{"formula": "Si₆CGe₅", "sg": "P3m1, no. 156", "case": "+1.6% biaxial strain in the (0001) plane, other dimensions held", "xc": "DFT-PBE", "remark": "doubtful", "elastic strain energy [meV atom⁻¹]": 5.933}
{"formula": "ScCu₂InO₄", "sg": "C2/m, no. 12", "case": "+1% biaxial strain in the (010) plane", "xc": "DFT-r2SCAN", "elastic strain energy [meV atom⁻¹]": 2.302, "mean in-plane normal stress in the tension-positive convention [GPa]": 2.996}
{"formula": "ordered AlSb₀.₇₅P₀.₂₅", "sg": "P4̄3m, no. 215", "case": "-2% biaxial strain in the (001) plane", "xc": "PET-OMat-S+D3(BJ) (machine-learned potential)", "elastic strain energy [meV atom⁻¹]": 5.956, "mean in-plane normal stress in the tension-positive convention [GPa]": -1.819}
{"formula": "MgZnSiO₄", "sg": "C2/m, no. 12", "case": "-2% uniaxial strain along [010]", "xc": "DFT-PBE", "elastic strain energy [meV atom⁻¹]": 1.044, "σ_uniaxial (tensile > 0) [GPa]": -1.620}
{"formula": "SrCu₂As₂", "sg": "P3̄m1, no. 164", "case": "+2.4% biaxial strain in the (0001) plane", "xc": "CHGNet 0.3.0 (machine-learned potential)", "elastic strain energy [meV atom⁻¹]": 3.035, "mean in-plane normal stress in the tension-positive convention [GPa]": 1.008}
{"formula": "LiPd", "sg": "P6̄m2, no. 187", "case": "-1.5% biaxial strain in the (10-10) plane", "xc": "PET-OMAD-S (machine-learned potential)", "elastic strain energy [meV atom⁻¹]": 3.235, "mean in-plane normal stress in the tension-positive convention [GPa]": -2.597}
{"formula": "ScInGa₂N₄", "sg": "Pm, no. 6", "case": "+1.5% uniaxial strain along [100]", "xc": "DFT-PBE", "elastic strain energy [meV atom⁻¹]": 1.647, "σ_uniaxial (tensile > 0) [GPa]": 2.668}
{"formula": "Mg₃Al₂O₆", "sg": "R3m, no. 160", "case": "+1.6% biaxial strain in the (0001) plane, other dimensions held", "xc": "rigid-ion Morse (force field)", "elastic strain energy [meV atom⁻¹]": 6.373, "mean in-plane normal stress in the tension-positive convention [GPa]": 5.872}
{"formula": "alpha-LiGaO₂", "case": "+1.2% uniaxial strain along [11-20]", "xc": "MACE-MPA-0+D3(BJ) (machine-learned potential)", "elastic strain energy [meV atom⁻¹]": 1.085, "σ_uniaxial (tensile > 0) [GPa]": 3.261}
{"formula": "2H-CuAlO2", "sg": "P63/mmc", "case": "-4.5% uniaxial strain along [0001], other dimensions held", "xc": "DFT-PBEsol", "elastic strain energy [meV atom⁻¹]": 41.99}
{"formula": "MgCdGa₄O₈", "sg": "F4̄3m, no. 216", "case": "-1% biaxial strain in the (001) plane", "xc": "GFN1-xTB (tight binding)", "elastic strain energy [meV atom⁻¹]": 0.609, "mean in-plane normal stress in the tension-positive convention [GPa]": -0.859}
{"formula": "Ti₄V₃MoN₄", "sg": "Pmm2, no. 25", "case": "+3% biaxial strain in the (010) plane, other dimensions held", "xc": "PET-MAD-S 1.6 (machine-learned potential)", "elastic strain energy [meV atom⁻¹]": 31.01, "mean in-plane normal stress in the tension-positive convention [GPa]": 13.27}
{"formula": "Fe₄CoNi", "sg": "Pm, no. 6", "case": "+2.25% shear strain between [100] and [010]", "xc": "PET-OMat-S (machine-learned potential)", "elastic strain energy [meV atom⁻¹]": 1.165, "σ_shear [GPa]": 1.447}
{"formula": "CaCl2-type CaBr₂", "case": "+1.2% biaxial strain in the (100) plane", "xc": "MACE-MPA-0 (machine-learned potential)", "remark": "doubtful", "elastic strain energy [meV atom⁻¹]": 0.872, "mean in-plane normal stress in the tension-positive convention [GPa]": 0.342}
{"formula": "ordered Si₀.₅Ge₀.₅", "sg": "P3̄m1, no. 164", "case": "+2.4% biaxial strain in the (11-20) plane, other dimensions held", "xc": "Tersoff (force field)", "elastic strain energy [meV atom⁻¹]": 15.24, "mean in-plane normal stress in the tension-positive convention [GPa]": 4.538}
{"formula": "BaSb₂O₆", "sg": "P3̄1m, no. 162", "case": "-1.2% biaxial strain in the (0001) plane", "xc": "DFT-r2SCAN", "elastic strain energy [meV atom⁻¹]": 3.847, "mean in-plane normal stress in the tension-positive convention [GPa]": -3.279}
{"formula": "Ta₂O₅", "sg": "Cm, no. 8", "case": "+0.75% shear strain between [001] and [010]", "xc": "MACE-MPA-0 (machine-learned potential)", "elastic strain energy [meV atom⁻¹]": 0.116, "σ_shear [GPa]": 0.378}
{"formula": "CoNi₂Si₆", "sg": "Immm, no. 71", "case": "+1.5% uniaxial strain along [100]", "xc": "MACE-MPA-0 (machine-learned potential)", "elastic strain energy [meV atom⁻¹]": 1.595, "σ_uniaxial (tensile > 0) [GPa]": 2.558}
{"formula": "low quartz (SiO₂)", "case": "-1.2% uniaxial strain along [0001]", "xc": "DFT-PBE", "elastic strain energy [meV atom⁻¹]": 0.655, "σ_uniaxial (tensile > 0) [GPa]": -1.069}
{"formula": "In₂Ga₃YN₆", "sg": "P3m1, no. 156", "case": "+1.5% biaxial strain in the (0001) plane, other dimensions held", "xc": "PET-MAD-S 1.6+D3(BJ) (machine-learned potential)", "elastic strain energy [meV atom⁻¹]": 6.375, "mean in-plane normal stress in the tension-positive convention [GPa]": 4.791}
{"formula": "3R-CaSi₂", "sg": "R3̄m, no. 166", "case": "-1.2% biaxial strain in the (0001) plane", "xc": "PET-OMat-S (machine-learned potential)", "elastic strain energy [meV atom⁻¹]": 3.171, "mean in-plane normal stress in the tension-positive convention [GPa]": -1.932}
{"formula": "ordered AlP₀.₅Sb₀.₅", "sg": "P4̄m2, no. 115", "case": "+1.2% uniaxial strain along [100]", "xc": "PET-OMat-S (machine-learned potential)", "elastic strain energy [meV atom⁻¹]": 1.162, "σ_uniaxial (tensile > 0) [GPa]": 1.165}
{"formula": "ordered Cd₀.₅Zn₀.₅Se", "sg": "R3m, no. 160", "case": "+4.5% biaxial strain in the (0001) plane, other dimensions held", "xc": "PW91", "elastic strain energy [meV atom⁻¹]": 35.80, "mean in-plane normal stress in the tension-positive convention [GPa]": 4.290}
{"formula": "ordered TiGe₀.₅Si₁.₅", "sg": "P2/c, no. 13", "case": "+3% biaxial strain in the (001) plane", "xc": "PET-OMAD-S (machine-learned potential)", "elastic strain energy [meV atom⁻¹]": 20.30, "mean in-plane normal stress in the tension-positive convention [GPa]": 7.185}